Relaxed structures from a DFT study of Cr at the coincidence interface of Mo(110) with Al-terminated α-Al2O3(0001)

They can include metastable forms and reference structures, such as a clean host or a free molecule. Learned potentials proposed many of the starting structures, and made any amorphous part.

A periodic cell (Al32CrMo69O48, net moment 1.7 μB), relaxed in r2SCAN with the first 27 atoms held:
150
Lattice="6.3667 5.1451 0 -5.4572 7.7176 0 0.1768 0.0924 24.0714" pbc="T T T"
O 5.239 6.445 20.442
O 1.099 3.025 20.467
O 3.167 4.872 20.519
O 0.704 5.77 20.513
O -1.648 6.896 20.548
O 0.429 8.667 20.546
O -2.083 9.647 20.523
O 0.149 11.355 20.457
O -1.373 4.248 20.568
O 2.981 7.551 20.59
O -4.165 8.044 20.561
O 2.474 10.257 20.609
Al -0.515 2.808 21.089
Al 4.003 3.462 21.083
Al -3.272 6.664 21.111
Al 1.34 7.282 21.09
Mo -1.256 5.036 23.339
Mo 3.264 7.663 23.337
Mo 2.335 2.534 23.378
Mo 1.412 5.126 23.393
Mo -4.881 7.73 23.399
Mo 2.358 10.253 23.37
Mo 4.191 5.142 23.454
Mo -2.11 7.685 23.47
Mo -0.348 10.283 23.501
Mo 0.545 7.733 23.584
Mo -0.367 2.527 23.663
Mo 1.307 1.148 1.523
Mo -2.378 3.75 1.504
Mo 3.082 3.734 1.49
Mo 0.387 3.761 1.548
Mo -3.252 6.307 1.482
Mo -0.543 6.296 1.534
Mo 2.194 6.318 1.508
Mo -1.461 8.904 1.549
Mo 1.312 8.885 1.544
Mo 0.392 11.455 1.497
Mo 4.891 6.285 1.573
Mo 2.191 2.448 3.77
Mo -0.537 2.45 3.764
Mo -1.453 5.017 3.757
Mo 1.284 5.018 3.759
Mo 4.012 5.015 3.758
Mo -5.077 7.592 3.767
Mo -2.353 7.588 3.769
Mo 0.373 7.591 3.768
Mo 3.099 7.599 3.776
Mo -0.539 10.17 3.76
Mo 2.192 10.17 3.762
Mo 1.271 1.156 5.985
Mo -2.356 3.73 5.997
Mo 0.37 3.733 5.999
Mo 3.107 3.738 6.003
Mo -3.263 6.303 5.994
Mo -0.528 6.31 5.997
Mo 2.194 6.302 5.99
Mo 4.912 6.299 5.999
Mo -1.456 8.88 5.996
Mo 1.274 8.874 6.009
Mo 0.377 11.439 5.999
Mo -0.543 2.44 8.218
Mo 2.211 2.449 8.221
Mo -1.446 5.018 8.224
Mo 1.29 5.023 8.232
Mo 4.006 5.008 8.211
Mo -5.117 7.575 8.215
Mo -2.364 7.59 8.21
Mo 0.377 7.598 8.197
Mo 3.101 7.574 8.245
Mo 2.191 10.146 8.233
Mo -0.537 10.157 8.242
Mo 1.179 1.117 10.373
Mo -2.317 3.709 10.441
Mo 0.449 3.75 10.434
Mo -3.238 6.347 10.427
Mo -0.527 6.348 10.436
Mo 2.211 6.27 10.393
Mo 0.388 11.423 10.442
Mo 3.105 3.669 10.502
Mo 4.879 6.24 10.512
Mo -1.454 8.884 10.468
Mo 1.314 8.888 10.506
Mo 2.166 1.956 12.38
Cr -0.532 2.579 12.423
Mo -1.43 5.032 12.387
Mo 2.345 10.321 12.438
Al 2.971 7.682 12.853
Al 6.07 5.138 13.145
Al 1.66 4.663 13.155
Al -0.936 8.479 13.298
O 0.443 1.613 13.866
O -0.003 4.363 13.901
O 2.303 6.224 13.86
O 4.434 7.637 13.902
O 1.922 8.799 13.94
O 1.625 11.599 13.944
O 2.457 3.277 14.037
O -0.226 7.037 14.021
O -2.644 8.394 14.002
O 4.592 5.006 14.058
O -2.31 5.593 14.074
O -0.389 9.962 14.09
Al 4.079 3.515 14.917
Al -3.252 6.838 14.946
Al -0.555 2.906 15.026
Al 1.276 7.364 14.967
Al 3.791 6.205 15.237
Al 1.953 1.815 15.336
Al -0.849 5.695 15.286
Al 1.013 10.107 15.288
O -1.363 4.093 16.148
O 3.19 4.696 16.135
O 0.755 5.956 16.137
O 2.753 7.525 16.15
O -4.103 7.965 16.115
O 0.896 3.065 16.171
O 5.31 6.646 16.165
O -1.839 6.955 16.219
O 0.497 8.536 16.197
O -1.966 9.858 16.209
O 2.563 10.502 16.178
O 0.025 11.407 16.207
Al 1.621 4.6 17.047
Al 6.154 5.234 17.045
Al 3.417 9.088 17.036
Al -1.117 8.459 17.088
Al -0.449 2.844 17.603
Al 4.101 3.478 17.55
Al -3.181 6.684 17.584
Al 1.363 7.35 17.569
O 0.412 1.431 18.332
O 0.219 4.395 18.34
O 4.763 5.031 18.322
O 2.481 3.385 18.35
O -2.338 5.301 18.396
O 2.222 5.963 18.358
O -0.254 7.218 18.383
O 4.296 7.893 18.373
O -2.524 8.234 18.375
O 2.046 8.878 18.379
O -0.518 9.782 18.37
O 1.578 11.725 18.378
Al 1.911 1.765 19.392
Al -0.791 5.646 19.41
Al 3.762 6.286 19.38
Al 1.003 10.112 19.412
Al 1.651 4.523 19.626
Al 6.167 5.149 19.632
Al -1.103 8.386 19.676
Al 3.474 9.05 19.672

A periodic cell (Al32CrMo70O48, net moment 2.9 μB), relaxed in r2SCAN with the first 27 atoms held:
151
Lattice="6.3667 5.1451 0 -5.4572 7.7176 0 0.1768 0.0924 24.0714" pbc="T T T"
O 5.239 6.445 20.442
O 1.099 3.025 20.467
O 3.167 4.872 20.519
O 0.704 5.77 20.513
O -1.648 6.896 20.548
O 0.429 8.667 20.546
O -2.083 9.647 20.523
O 0.149 11.355 20.457
O -1.373 4.248 20.568
O 2.981 7.551 20.59
O -4.165 8.044 20.561
O 2.474 10.257 20.609
Al -0.515 2.808 21.089
Al 4.003 3.462 21.083
Al -3.272 6.664 21.111
Al 1.34 7.282 21.09
Mo -1.256 5.036 23.339
Mo 3.264 7.663 23.337
Mo 2.335 2.534 23.378
Mo 1.412 5.126 23.393
Mo -4.881 7.73 23.399
Mo 2.358 10.253 23.37
Mo 4.191 5.142 23.454
Mo -2.11 7.685 23.47
Mo -0.348 10.283 23.501
Mo 0.545 7.733 23.584
Mo -0.367 2.527 23.663
Mo 1.313 1.167 1.514
Mo -2.371 3.768 1.492
Mo 0.393 3.781 1.537
Mo 3.089 3.752 1.48
Mo -3.247 6.325 1.475
Mo -0.538 6.313 1.527
Mo 2.2 6.337 1.499
Mo -1.453 8.921 1.541
Mo 1.318 8.905 1.534
Mo 0.398 11.473 1.488
Mo 4.897 6.303 1.568
Mo -0.529 2.483 3.744
Mo 2.201 2.482 3.75
Mo -1.445 5.05 3.737
Mo 4.02 5.048 3.739
Mo 1.293 5.051 3.742
Mo -5.066 7.623 3.748
Mo -0.529 10.204 3.742
Mo 2.202 10.201 3.742
Mo -2.345 7.623 3.751
Mo 0.382 7.624 3.75
Mo 3.105 7.634 3.755
Mo 1.288 1.209 5.959
Mo -2.344 3.782 5.971
Mo 0.383 3.79 5.971
Mo 3.124 3.787 5.976
Mo -3.242 6.352 5.972
Mo -0.516 6.362 5.968
Mo 2.206 6.353 5.963
Mo 4.922 6.351 5.968
Mo -1.438 8.926 5.971
Mo 1.288 8.926 5.985
Mo 0.393 11.487 5.967
Mo -0.53 2.505 8.18
Mo 2.232 2.513 8.177
Mo -1.431 5.084 8.204
Mo 1.294 5.098 8.185
Mo 4.027 5.074 8.164
Mo 3.106 7.643 8.212
Mo -5.08 7.651 8.165
Mo -2.331 7.652 8.185
Mo 0.393 7.662 8.172
Mo -0.513 10.22 8.206
Mo 2.205 10.212 8.208
Mo 1.23 1.202 10.326
Mo -2.333 3.799 10.398
Mo 0.464 3.821 10.371
Mo 3.093 3.785 10.395
Mo -3.204 6.435 10.44
Mo -0.494 6.413 10.412
Mo 2.211 6.356 10.363
Mo -1.401 8.946 10.446
Mo 0.466 11.578 10.358
Mo 4.903 6.363 10.46
Mo 1.324 8.977 10.514
Cr -0.686 10.698 12.335
Mo 2.116 1.989 12.413
Mo -0.487 2.651 12.354
Mo -1.367 5.071 12.38
Mo 2.406 10.39 12.461
Al 2.943 7.711 12.843
Al 1.67 4.646 13.142
Al 6.151 5.146 13.123
Al -1.027 8.301 13.269
O 0.464 1.567 13.935
O 2.309 6.202 13.873
O 4.404 7.589 13.942
O 0.003 4.343 13.95
O 4.596 4.859 13.953
O -0.232 6.956 14.035
O -2.676 8.338 14.015
O 1.881 8.788 13.968
O 1.603 11.561 14.016
O 2.444 3.262 14.097
O -2.342 5.563 14.057
O -0.458 9.88 14.093
Al 4.039 3.486 15.016
Al -3.259 6.796 14.987
Al 1.271 7.336 14.976
Al -0.569 2.87 15.061
Al 3.774 6.192 15.203
Al -0.85 5.647 15.304
Al 1.038 10.069 15.288
Al 1.931 1.778 15.359
O 3.193 4.698 16.136
O 5.297 6.586 16.143
O 0.883 3.035 16.203
O -1.372 4.064 16.165
O 0.752 5.934 16.153
O -1.837 6.921 16.226
O 2.742 7.506 16.163
O -4.099 7.93 16.154
O 0.476 8.518 16.188
O -1.979 9.832 16.227
O 2.566 10.474 16.198
O 0.015 11.366 16.212
Al 1.623 4.588 17.061
Al 6.147 5.21 17.058
Al -1.118 8.43 17.103
Al 3.412 9.061 17.055
Al -0.442 2.84 17.634
Al 4.111 3.456 17.602
Al -3.186 6.67 17.603
Al 1.364 7.333 17.577
O 0.407 1.417 18.338
O 4.761 5.017 18.328
O 2.48 3.377 18.354
O 0.219 4.391 18.35
O -2.339 5.288 18.405
O 2.224 5.949 18.363
O -0.255 7.209 18.384
O 4.296 7.879 18.375
O -2.525 8.222 18.381
O 2.043 8.863 18.384
O -0.514 9.763 18.38
O 1.569 11.711 18.384
Al 1.907 1.754 19.407
Al -0.793 5.642 19.422
Al 3.759 6.282 19.392
Al 1.006 10.103 19.427
Al 1.65 4.523 19.637
Al 6.166 5.146 19.642
Al -1.103 8.383 19.687
Al 3.473 9.048 19.682

A periodic cell (Al32CrMo69O48, net moment 2.3 μB), relaxed in r2SCAN with the first 27 atoms held:
150
Lattice="6.3667 5.1451 0 -5.4572 7.7176 0 0.1768 0.0924 24.0714" pbc="T T T"
O 5.239 6.445 20.442
O 1.099 3.025 20.467
O 3.167 4.872 20.519
O 0.704 5.77 20.513
O -1.648 6.896 20.548
O 0.429 8.667 20.546
O -2.083 9.647 20.523
O 0.149 11.355 20.457
O -1.373 4.248 20.568
O 2.981 7.551 20.59
O -4.165 8.044 20.561
O 2.474 10.257 20.609
Al -0.515 2.808 21.089
Al 4.003 3.462 21.083
Al -3.272 6.664 21.111
Al 1.34 7.282 21.09
Mo -1.256 5.036 23.339
Mo 3.264 7.663 23.337
Mo 2.335 2.534 23.378
Mo 1.412 5.126 23.393
Mo -4.881 7.73 23.399
Mo 2.358 10.253 23.37
Mo 4.191 5.142 23.454
Mo -2.11 7.685 23.47
Mo -0.348 10.283 23.501
Mo 0.545 7.733 23.584
Mo -0.367 2.527 23.663
Mo 1.305 1.149 1.523
Mo -2.378 3.749 1.502
Mo 3.082 3.734 1.488
Mo 0.387 3.764 1.545
Mo -3.253 6.306 1.479
Mo -0.544 6.296 1.532
Mo 2.193 6.319 1.505
Mo -1.461 8.903 1.545
Mo 1.31 8.886 1.542
Mo 0.391 11.456 1.494
Mo 4.89 6.286 1.571
Mo -0.54 2.449 3.764
Mo 2.189 2.448 3.762
Mo -1.456 5.018 3.751
Mo 1.282 5.017 3.756
Mo 4.009 5.018 3.751
Mo -5.078 7.592 3.759
Mo -2.356 7.59 3.765
Mo 0.372 7.592 3.764
Mo 3.095 7.601 3.77
Mo -0.542 10.172 3.759
Mo 2.19 10.171 3.754
Mo 1.271 1.158 5.982
Mo -2.362 3.733 5.988
Mo 0.37 3.737 5.99
Mo 3.102 3.737 6.003
Mo -3.266 6.307 5.989
Mo -0.53 6.312 5.989
Mo 2.196 6.301 5.989
Mo 4.914 6.301 5.987
Mo -1.46 8.88 5.987
Mo 1.271 8.875 6
Mo 0.369 11.441 5.991
Mo -0.555 2.439 8.202
Mo 2.203 2.445 8.216
Mo -1.447 5.02 8.212
Mo 1.281 5.027 8.232
Mo 4.002 4.997 8.219
Mo -5.117 7.587 8.203
Mo -2.353 7.587 8.201
Mo 0.373 7.602 8.187
Mo 3.096 7.573 8.229
Mo -0.541 10.155 8.229
Mo 2.175 10.16 8.213
Mo 1.214 1.105 10.359
Mo -2.379 3.738 10.411
Mo 0.457 3.757 10.411
Mo -3.262 6.339 10.395
Mo -0.545 6.347 10.426
Mo 2.2 6.256 10.394
Mo -1.496 8.898 10.448
Mo 3.136 3.715 10.47
Mo 4.913 6.284 10.508
Mo 1.271 8.877 10.492
Mo 0.386 11.435 10.457
Mo -0.521 2.617 12.364
Mo -1.441 5.033 12.381
Mo 2.221 10.3 12.403
Cr 2.08 1.907 12.573
Al 2.972 7.681 12.86
Al 6.058 5.1 13.142
Al 1.677 4.671 13.15
Al -0.959 8.482 13.288
O 0.464 1.586 13.906
O 0.013 4.364 13.917
O 2.301 6.23 13.869
O 1.931 8.805 13.934
O 2.483 3.267 13.987
O -0.225 7.05 14.019
O 4.41 7.64 13.966
O -2.657 8.388 13.999
O 1.617 11.584 13.966
O 4.59 5.008 14.065
O -2.291 5.591 14.072
O -0.384 9.959 14.079
Al 4.072 3.509 14.908
Al -3.248 6.823 14.94
Al 1.274 7.371 14.966
Al -0.555 2.908 15.06
Al 3.79 6.209 15.248
Al -0.844 5.7 15.283
Al 1.012 10.113 15.292
Al 1.953 1.797 15.351
O 3.185 4.692 16.131
O 0.756 5.96 16.139
O -4.098 7.949 16.128
O 0.906 3.061 16.175
O -1.355 4.099 16.165
O 5.313 6.644 16.182
O -1.836 6.955 16.218
O 2.75 7.528 16.16
O 0.498 8.541 16.195
O -1.964 9.854 16.204
O 2.567 10.498 16.179
O 0.02 11.405 16.209
Al 1.621 4.602 17.049
Al 3.418 9.09 17.041
Al 6.154 5.227 17.051
Al -1.114 8.457 17.089
Al 4.1 3.477 17.549
Al -0.448 2.842 17.62
Al -3.182 6.686 17.58
Al 1.366 7.351 17.569
O 0.415 1.428 18.337
O 0.221 4.395 18.344
O 4.762 5.029 18.324
O 2.482 3.384 18.35
O -2.339 5.303 18.398
O 2.223 5.962 18.359
O -0.252 7.219 18.383
O 4.295 7.893 18.379
O -2.523 8.234 18.375
O 2.046 8.879 18.382
O -0.518 9.781 18.37
O 1.577 11.723 18.38
Al 1.913 1.764 19.395
Al -0.792 5.647 19.41
Al 3.761 6.285 19.382
Al 1.003 10.112 19.412
Al 1.652 4.523 19.627
Al 6.167 5.149 19.634
Al -1.103 8.386 19.676
Al 3.473 9.051 19.675

A periodic cell (Al32CrMo70O48, net moment 2 μB), relaxed in r2SCAN with the first 27 atoms held:
151
Lattice="6.3667 5.1451 0 -5.4572 7.7176 0 0.1768 0.0924 24.0714" pbc="T T T"
O 5.239 6.445 20.442
O 1.099 3.025 20.467
O 3.167 4.872 20.519
O 0.704 5.77 20.513
O -1.648 6.896 20.548
O 0.429 8.667 20.546
O -2.083 9.647 20.523
O 0.149 11.355 20.457
O -1.373 4.248 20.568
O 2.981 7.551 20.59
O -4.165 8.044 20.561
O 2.474 10.257 20.609
Al -0.515 2.808 21.089
Al 4.003 3.462 21.083
Al -3.272 6.664 21.111
Al 1.34 7.282 21.09
Mo -1.256 5.036 23.339
Mo 3.264 7.663 23.337
Mo 2.335 2.534 23.378
Mo 1.412 5.126 23.393
Mo -4.881 7.73 23.399
Mo 2.358 10.253 23.37
Mo 4.191 5.142 23.454
Mo -2.11 7.685 23.47
Mo -0.348 10.283 23.501
Mo 0.545 7.733 23.584
Mo -0.367 2.527 23.663
Mo 1.281 1.108 1.515
Mo -2.404 3.707 1.493
Mo 0.364 3.725 1.545
Mo 3.057 3.693 1.48
Mo -3.277 6.267 1.47
Mo -0.569 6.254 1.521
Mo 2.169 6.279 1.496
Mo 1.286 8.848 1.54
Mo -1.485 8.863 1.538
Mo 0.368 11.418 1.49
Mo 4.866 6.246 1.56
Mo -0.58 2.381 3.746
Mo 2.145 2.377 3.749
Mo -1.496 4.947 3.735
Mo 1.241 4.947 3.742
Mo 3.967 4.946 3.738
Mo -5.121 7.522 3.745
Mo -2.397 7.518 3.748
Mo 0.328 7.518 3.747
Mo -0.586 10.099 3.742
Mo 2.15 10.099 3.74
Mo 3.052 7.525 3.755
Mo 1.204 1.05 5.965
Mo -2.423 3.613 5.966
Mo 0.305 3.621 5.974
Mo 3.036 3.63 5.98
Mo -3.33 6.19 5.959
Mo -0.6 6.194 5.968
Mo 2.121 6.189 5.966
Mo 4.843 6.188 5.969
Mo -1.53 8.769 5.969
Mo 1.202 8.76 5.974
Mo 0.303 11.332 5.962
Mo -0.633 2.296 8.195
Mo 2.118 2.303 8.213
Mo -1.523 4.868 8.191
Mo 1.201 4.892 8.219
Mo 3.912 4.868 8.166
Mo -2.437 7.44 8.173
Mo 0.275 7.442 8.168
Mo 3.006 7.434 8.198
Mo -0.636 10.011 8.191
Mo 2.085 9.996 8.15
Mo 1.169 12.592 8.165
Mo -3.398 6.081 10.267
Mo 1.14 0.904 10.368
Mo 0.318 3.574 10.393
Mo 2.071 6.095 10.382
Mo 1.108 8.651 10.44
Mo 3.869 8.679 10.392
Mo 0.246 11.252 10.351
Mo 2.988 3.538 10.478
Mo -0.678 6.121 10.496
Mo 4.812 6.104 10.461
Mo -1.574 8.662 10.455
Mo 1.898 10.074 12.346
Mo 2.019 2.006 12.425
Mo -0.554 2.329 12.358
Mo -1.564 4.769 12.409
Cr -2.909 7.122 12.509
Al 5.816 4.725 12.799
Al 2.968 7.637 12.821
Al 1.643 4.767 13.12
Al -0.779 8.589 13.211
O -4.544 6.682 13.693
O 0.006 4.534 13.949
O 2.348 6.269 13.914
O 0.55 1.841 14.039
O 2.534 3.4 13.973
O -2.218 5.853 13.983
O 4.427 7.717 13.954
O -2.544 8.482 13.958
O 1.971 8.848 14.002
O -0.232 10.115 14.018
O 4.674 5.067 14.071
O -0.14 7.214 14.096
Al 4.092 3.593 14.916
Al -0.505 3.03 15.038
Al 1.349 7.41 15.015
Al -3.274 6.835 15.056
Al -0.776 5.815 15.23
Al 3.851 6.274 15.249
Al 1.926 1.892 15.334
Al 0.995 10.08 15.415
O -1.361 4.203 16.115
O 3.234 4.752 16.149
O -4.088 8.018 16.125
O -1.934 9.895 16.149
O 2.57 10.542 16.145
O 0.929 3.156 16.22
O 0.792 6.029 16.176
O 5.345 6.728 16.196
O -1.835 6.995 16.241
O 2.789 7.581 16.185
O 0.056 11.446 16.204
O 0.51 8.572 16.252
Al 1.648 4.659 17.065
Al 6.17 5.291 17.053
Al -1.119 8.493 17.103
Al 3.467 9.122 17.053
Al -0.415 2.872 17.622
Al 4.113 3.52 17.558
Al -3.154 6.726 17.643
Al 1.373 7.377 17.6
O 0.431 1.452 18.342
O 4.78 5.058 18.323
O 2.499 3.411 18.351
O 0.229 4.428 18.355
O -2.332 5.323 18.398
O 2.238 5.99 18.372
O -0.253 7.244 18.397
O 4.319 7.93 18.378
O -2.515 8.272 18.381
O 2.061 8.909 18.383
O -0.514 9.813 18.362
O 1.59 11.745 18.375
Al 1.914 1.775 19.412
Al -0.784 5.651 19.423
Al 3.767 6.296 19.394
Al 1.006 10.115 19.425
Al 1.653 4.527 19.637
Al 6.168 5.151 19.642
Al -1.101 8.39 19.692
Al 3.476 9.054 19.685

A periodic cell (Al32CrMo69O48, net moment 2.2 μB), relaxed in r2SCAN with the first 27 atoms held:
150
Lattice="6.3667 5.1451 0 -5.4572 7.7176 0 0.1768 0.0924 24.0714" pbc="T T T"
O 5.239 6.445 20.442
O 1.099 3.025 20.467
O 3.167 4.872 20.519
O 0.704 5.77 20.513
O -1.648 6.896 20.548
O 0.429 8.667 20.546
O -2.083 9.647 20.523
O 0.149 11.355 20.457
O -1.373 4.248 20.568
O 2.981 7.551 20.59
O -4.165 8.044 20.561
O 2.474 10.257 20.609
Al -0.515 2.808 21.089
Al 4.003 3.462 21.083
Al -3.272 6.664 21.111
Al 1.34 7.282 21.09
Mo -1.256 5.036 23.339
Mo 3.264 7.663 23.337
Mo 2.335 2.534 23.378
Mo 1.412 5.126 23.393
Mo -4.881 7.73 23.399
Mo 2.358 10.253 23.37
Mo 4.191 5.142 23.454
Mo -2.11 7.685 23.47
Mo -0.348 10.283 23.501
Mo 0.545 7.733 23.584
Mo -0.367 2.527 23.663
Mo 1.299 1.145 1.523
Mo -2.385 3.747 1.503
Mo 3.075 3.731 1.489
Mo 0.381 3.761 1.548
Mo -3.258 6.305 1.481
Mo -0.549 6.293 1.533
Mo 2.188 6.316 1.507
Mo -1.467 8.901 1.546
Mo 1.305 8.884 1.544
Mo 0.386 11.452 1.498
Mo 4.885 6.283 1.57
Mo 2.179 2.445 3.767
Mo -0.549 2.45 3.762
Mo -1.465 5.015 3.754
Mo 1.273 5.017 3.76
Mo 4.001 5.015 3.756
Mo -5.088 7.588 3.764
Mo -2.367 7.584 3.767
Mo 0.361 7.59 3.766
Mo 3.089 7.596 3.768
Mo -0.552 10.168 3.757
Mo 2.18 10.165 3.762
Mo 1.253 1.154 5.984
Mo -2.374 3.725 6
Mo 0.351 3.727 5.994
Mo 3.09 3.735 5.999
Mo -3.279 6.301 5.992
Mo -0.549 6.301 5.995
Mo 2.17 6.297 5.991
Mo 4.891 6.292 5.996
Mo -1.475 8.873 5.998
Mo 1.261 8.869 6
Mo 0.358 11.434 5.991
Mo -0.567 2.436 8.222
Mo 2.182 2.447 8.221
Mo -1.467 5.012 8.229
Mo 1.273 5.025 8.224
Mo 3.986 5.003 8.204
Mo -5.128 7.573 8.212
Mo -2.385 7.583 8.204
Mo 0.344 7.582 8.208
Mo 3.081 7.576 8.241
Mo -0.562 10.152 8.223
Mo 2.158 10.153 8.222
Mo 1.176 1.069 10.377
Mo 0.391 3.771 10.405
Mo -3.252 6.28 10.436
Mo 2.166 6.261 10.389
Mo -0.524 6.364 10.431
Mo 0.366 11.41 10.447
Mo -2.414 3.734 10.469
Mo 3.073 3.671 10.481
Mo 4.868 6.263 10.506
Mo -1.502 8.868 10.458
Mo 1.235 8.851 10.467
Mo 2.09 1.981 12.402
Mo -0.487 2.567 12.358
Mo 2.035 10.263 12.379
Cr -1.387 5.087 12.492
Al 2.986 7.706 12.871
Al 1.674 4.684 13.149
Al 6.072 5.112 13.163
Al -0.94 8.468 13.28
O -0.001 4.364 13.876
O 2.314 6.237 13.859
O 4.43 7.639 13.948
O 1.945 8.809 13.95
O 0.461 1.584 13.972
O 2.464 3.288 14.034
O -2.265 5.603 14.026
O -0.2 7.057 14.023
O -2.639 8.397 13.982
O 1.627 11.59 13.973
O 4.592 5.001 14.068
O -0.363 9.963 14.059
Al 4.082 3.505 14.916
Al -3.226 6.818 14.917
Al 1.286 7.371 14.972
Al -0.549 2.908 15.056
Al 1.947 1.796 15.345
Al -0.836 5.7 15.261
Al 3.799 6.205 15.251
Al 1.026 10.114 15.302
O 3.196 4.691 16.142
O 0.764 5.954 16.129
O -4.083 7.939 16.128
O 0.906 3.064 16.185
O -1.351 4.103 16.151
O 5.314 6.644 16.189
O -1.824 6.954 16.204
O 2.759 7.526 16.159
O 0.506 8.543 16.199
O -1.958 9.851 16.194
O 2.583 10.495 16.171
O 0.027 11.401 16.21
Al 1.624 4.601 17.049
Al 3.43 9.091 17.04
Al 6.163 5.226 17.05
Al -1.11 8.455 17.084
Al -0.441 2.84 17.618
Al 4.103 3.479 17.551
Al -3.179 6.687 17.566
Al 1.371 7.353 17.572
O 0.419 1.426 18.338
O 0.222 4.396 18.345
O 4.767 5.029 18.326
O 2.484 3.382 18.352
O -2.336 5.305 18.394
O 2.225 5.962 18.36
O -0.248 7.218 18.381
O 4.3 7.896 18.378
O -2.518 8.233 18.37
O 2.051 8.88 18.381
O -0.516 9.781 18.369
O 1.582 11.722 18.377
Al 1.915 1.764 19.393
Al -0.791 5.647 19.408
Al 3.763 6.285 19.382
Al 1.005 10.113 19.41
Al 1.652 4.523 19.627
Al 6.168 5.148 19.633
Al -1.102 8.386 19.674
Al 3.474 9.052 19.673

A periodic cell (Al32CrMo69O48), relaxed in r2SCAN with the first 27 atoms held:
150
Lattice="6.3667 5.1451 0 -5.4572 7.7176 0 0.1768 0.0924 24.0714" pbc="T T T"
O 5.239 6.445 20.442
O 1.099 3.025 20.467
O 3.167 4.872 20.519
O 0.704 5.77 20.513
O -1.648 6.896 20.548
O 0.429 8.667 20.546
O -2.083 9.647 20.523
O 0.149 11.355 20.457
O -1.373 4.248 20.568
O 2.981 7.551 20.59
O -4.165 8.044 20.561
O 2.474 10.257 20.609
Al -0.515 2.808 21.089
Al 4.003 3.462 21.083
Al -3.272 6.664 21.111
Al 1.34 7.282 21.09
Mo -1.256 5.036 23.339
Mo 3.264 7.663 23.337
Mo 2.335 2.534 23.378
Mo 1.412 5.126 23.393
Mo -4.881 7.73 23.399
Mo 2.358 10.253 23.37
Mo 4.191 5.142 23.454
Mo -2.11 7.685 23.47
Mo -0.348 10.283 23.501
Mo 0.545 7.733 23.584
Mo -0.367 2.527 23.663
Mo 1.313 1.161 1.524
Mo 3.089 3.746 1.49
Mo -2.372 3.762 1.505
Mo 0.392 3.774 1.547
Mo -3.247 6.319 1.484
Mo -0.538 6.308 1.536
Mo 2.2 6.33 1.508
Mo -1.455 8.916 1.549
Mo 1.317 8.896 1.542
Mo 0.398 11.466 1.497
Mo 4.897 6.297 1.576
Mo -0.526 2.473 3.766
Mo 2.201 2.469 3.769
Mo -1.444 5.041 3.758
Mo 1.293 5.04 3.763
Mo 4.023 5.038 3.759
Mo -5.067 7.613 3.766
Mo -2.345 7.612 3.771
Mo 0.383 7.614 3.77
Mo 3.108 7.624 3.776
Mo -0.528 10.193 3.76
Mo 2.202 10.194 3.764
Mo 1.288 1.19 5.989
Mo -2.342 3.765 6
Mo 0.386 3.77 5.998
Mo 3.124 3.768 6.006
Mo -3.249 6.34 5.997
Mo -0.518 6.348 6.003
Mo 2.208 6.335 5.99
Mo 4.927 6.33 5.997
Mo -1.44 8.915 5.999
Mo 1.29 8.91 6.011
Mo 0.394 11.474 6.002
Mo -0.514 2.475 8.211
Mo 2.227 2.481 8.23
Mo 4.024 5.046 8.202
Mo -1.434 5.071 8.231
Mo 1.308 5.07 8.229
Mo -5.091 7.63 8.234
Mo -2.355 7.644 8.227
Mo 0.399 7.645 8.199
Mo 3.12 7.616 8.237
Mo -0.509 10.201 8.24
Mo 2.209 10.2 8.239
Cr 1.224 1.22 10.334
Mo -2.321 3.771 10.41
Mo 0.49 3.771 10.398
Mo 2.218 6.304 10.383
Mo -0.512 6.407 10.43
Mo 0.428 11.495 10.421
Mo 3.141 3.716 10.484
Mo 4.952 6.305 10.483
Mo -3.243 6.469 10.476
Mo -1.443 8.948 10.452
Mo 1.343 8.939 10.512
Mo 2.113 1.886 12.325
Mo -0.472 2.589 12.347
Mo -1.372 5.063 12.382
Mo 2.391 10.351 12.437
Al 2.964 7.686 12.856
Al 1.686 4.642 13.151
Al 6.049 5.079 13.15
Al -0.94 8.458 13.285
O 0.448 1.535 13.917
O 0.014 4.346 13.921
O 2.302 6.211 13.859
O 4.423 7.618 13.929
O 1.911 8.785 13.931
O 2.454 3.233 14.004
O -0.232 7.006 14.005
O -2.647 8.353 13.971
O 1.616 11.565 13.966
O 4.57 4.974 14.055
O -2.318 5.565 14.06
O -0.399 9.936 14.085
Al 4.062 3.48 14.912
Al -3.252 6.814 14.948
Al 1.27 7.348 14.961
Al -0.565 2.88 15.053
Al 3.782 6.184 15.239
Al 1.942 1.786 15.312
Al -0.85 5.674 15.288
Al 1.011 10.091 15.273
O 3.178 4.673 16.13
O 0.751 5.941 16.135
O -4.098 7.94 16.123
O 0.893 3.041 16.172
O -1.366 4.079 16.154
O 5.3 6.623 16.175
O -1.838 6.937 16.213
O 2.747 7.51 16.152
O 0.49 8.52 16.189
O -1.979 9.835 16.197
O 2.562 10.484 16.176
O 0.016 11.388 16.204
Al 1.615 4.583 17.046
Al 6.151 5.213 17.045
Al 3.411 9.075 17.038
Al -1.12 8.448 17.083
Al 4.096 3.468 17.546
Al -0.45 2.831 17.616
Al -3.185 6.677 17.581
Al 1.361 7.34 17.566
O 0.411 1.419 18.336
O 2.478 3.375 18.349
O 0.217 4.386 18.341
O 4.76 5.021 18.322
O -2.341 5.295 18.396
O 2.22 5.953 18.357
O -0.255 7.211 18.381
O 4.293 7.886 18.376
O -2.525 8.226 18.373
O 2.043 8.87 18.379
O -0.521 9.774 18.366
O 1.574 11.715 18.378
Al 1.911 1.761 19.393
Al -0.793 5.644 19.41
Al 3.761 6.282 19.38
Al 1.001 10.11 19.41
Al 1.651 4.522 19.626
Al 6.166 5.148 19.632
Al -1.103 8.385 19.674
Al 3.473 9.049 19.673
